Zn$_2$SiTe$_4$ [No. 82] by r2SCAN meta-GGA → formation energy per atom -0.3 eV per atom